Computed values

| compound | symmetry | case | functional | remark | mean density of states in a window of roughly ±0.4 eV centred on E_F [states/eV per atom] |
|---|---|---|---|---|---|
| Ti4Si2CdSb5 | Cm, No. 8 | dopants on mutually distant sites | HSE03+SOC | - | 0.464 |
| GaTi7N2 | Fm-3m, No. 225 | P_N defect, 1 out of 8 | r2SCAN+D3(BJ)-ATM | doubtful: the average over energy may be far from the value at the Fermi level itself, and can even change the other way | 0.828 |
| A15 Nb3Ge | - | - | BLYP | - | 1.118 |
| Al6IrLa | P4/mmm, No. 123 | neutral Va_Ir defect, 32-atom supercell | DFT-HSE06 | - | 0.258 |